According to r²SCAN, KBa$_{2}$LaF$_{8}$ (I$\bar{4}$m2) has a V$_{zz}$ at the K nucleus of -0.71 ×10²¹ V/m², a η of the EFG at K of 0.00, a K quadrupolar coupling magnitude of 1.03 MHz, a maximum potassium nuclear quadrupole resonance (NQR) frequency of 0.515 MHz, a V$_{zz}$ at the La nucleus of 0.57 ×10²¹ V/m² and a η of the EFG at La of 0.00.
According to r²SCAN, K$_{2}$AgF$_{4}$ (P2$_{1}$/c) has a V$_{zz}$ at the K nucleus of -1.54 ×10²¹ V/m², a η of the EFG at K of 0.25, a K quadrupolar coupling magnitude of 2.25 MHz, a maximum potassium nuclear quadrupole resonance (NQR) frequency of 1.14 MHz, a V$_{zz}$ at the Ag nucleus of -10.1 ×10²¹ V/m² and a η of the EFG at Ag of 0.13.
According to r2SCAN+U, V$_{3}$(PO$_{4}$)$_{2}$ (P2$_{1}$/c) has a V$_{zz}$ at the P nucleus of -1.47 ×10²¹ V/m² and a η of the EFG at P of 0.76.
At the r²SCAN level, CaTi2F10 (C2) shows a V$_{zz}$ at the Ca nucleus of -1.53 ×10²¹ V/m², a η of the EFG at Ca of 0.88, a Ca quadrupolar coupling magnitude of 1.51 MHz, a maximum calcium nuclear quadrupole resonance (NQR) frequency of 0.296 MHz, a V$_{zz}$ at the Ti nucleus of 8.68 ×10²¹ V/m² and a η of the EFG at Ti of 0.40.
According to r2SCAN+rVV10, C$_{4}$H$_{16}$ClN$_{8}$NpO$_{6}$ (C2/c) has a V$_{zz}$ at the Cl nucleus of 4.91 ×10²¹ V/m², a η of the EFG at Cl of 0.16, a Cl quadrupolar coupling magnitude of 9.69 MHz and a maximum chlorine nuclear quadrupole resonance (NQR) frequency of 4.87 MHz.
At the r²SCAN level, MgRu$_{2}$Ga$_{2}$ (P4/mbm) shows a V$_{zz}$ at the Mg nucleus of 3.57 ×10²¹ V/m², a η of the EFG at Mg of 0.00, a Mg quadrupolar coupling magnitude of 17.2 MHz, a maximum magnesium nuclear quadrupole resonance (NQR) frequency of 5.16 MHz, a V$_{zz}$ at the Ru nucleus of 2.02 ×10²¹ V/m² and a η of the EFG at Ru of 0.77.
At the r2SCAN+rVV10 level, C$_{8}$H$_{7}$BrClNO (P2$_{1}$/c) shows a V$_{zz}$ at the Cl nucleus of 35.1 ×10²¹ V/m², a η of the EFG at Cl of 0.12, a Cl quadrupolar coupling magnitude of 69.4 MHz and a maximum chlorine nuclear quadrupole resonance (NQR) frequency of 34.8 MHz.
According to r²SCAN, Ca$_{2}$Ir$_{4}$AlSi$_{3}$ (P$\bar{4}$m2) has a V$_{zz}$ at the Ca nucleus of 1.23 ×10²¹ V/m², a η of the EFG at Ca of 0.11, a Ca quadrupolar coupling magnitude of 1.22 MHz, a maximum calcium nuclear quadrupole resonance (NQR) frequency of 0.260 MHz, a V$_{zz}$ at the Al nucleus of -0.66 ×10²¹ V/m² and a η of the EFG at Al of 0.00.
At the r²SCAN level, Mg4Pd3Ag (R-3m) shows a V$_{zz}$ at the Ag nucleus of 0.51 ×10²¹ V/m² and a η of the EFG at Ag of 0.00.
According to r²SCAN, Mn$_{3}$IrSi (P2$_{1}$3) has a V$_{zz}$ at the Mn nucleus of 4.85 ×10²¹ V/m², a η of the EFG at Mn of 0.55, a Mn quadrupolar coupling magnitude of 38.7 MHz, a maximum manganese nuclear quadrupole resonance (NQR) frequency of 11.0 MHz, a V$_{zz}$ at the Si nucleus of 1.46 ×10²¹ V/m² and a η of the EFG at Si of 0.28.
At the r²SCAN level, Ti$_{2}$CrRu (P4/mmm) shows a V$_{zz}$ at the Ti nucleus of -1.88 ×10²¹ V/m², a η of the EFG at Ti of 0.52, a Ti quadrupolar coupling magnitude of 11.2 MHz, a maximum titanium nuclear quadrupole resonance (NQR) frequency of 2.34 MHz, a V$_{zz}$ at the Cr nucleus of -0.82 ×10²¹ V/m² and a η of the EFG at Cr of 0.00.
According to r²SCAN, WNi$_{4}$Pd$_{3}$ (I4/mmm) has a V$_{zz}$ at the W nucleus of 1.69 ×10²¹ V/m², a η of the EFG at W of 0.00, a V$_{zz}$ at the Ni nucleus of -2.68 ×10²¹ V/m², a η of the EFG at Ni of 0.84, a Ni quadrupolar coupling magnitude of 10.5 MHz and a maximum nickel nuclear quadrupole resonance (NQR) frequency of 5.84 MHz.
At the r2SCAN+U level, K2UI2Br4 (C2/m) shows a V$_{zz}$ at the K nucleus of -0.32 ×10²¹ V/m², a η of the EFG at K of 0.71, a K quadrupolar coupling magnitude of 0.473 MHz, a maximum potassium nuclear quadrupole resonance (NQR) frequency of 0.256 MHz, a V$_{zz}$ at the I nucleus of 11.7 ×10²¹ V/m² and a η of the EFG at I of 0.14.
According to r²SCAN, ScMgGaAl (Pmmm) has a V$_{zz}$ at the Sc nucleus of -0.63 ×10²¹ V/m², a η of the EFG at Sc of 0.49, a Sc quadrupolar coupling magnitude of 3.36 MHz, a maximum scandium nuclear quadrupole resonance (NQR) frequency of 0.702 MHz, a V$_{zz}$ at the Mg nucleus of -0.53 ×10²¹ V/m² and a η of the EFG at Mg of 0.97.
According to r2SCAN+rVV10, C28H22N2Nd2O18 (P-1) has a V$_{zz}$ at the N nucleus of -4.93 ×10²¹ V/m², a η of the EFG at N of 0.21, a N quadrupolar coupling magnitude of 2.44 MHz and a maximum nitrogen nuclear quadrupole resonance (NQR) frequency of 1.96 MHz.
According to r²SCAN, RhPt$_{2}$ (Immm) has a V$_{zz}$ at the Rh nucleus of 0.86 ×10²¹ V/m² and a η of the EFG at Rh of 0.76.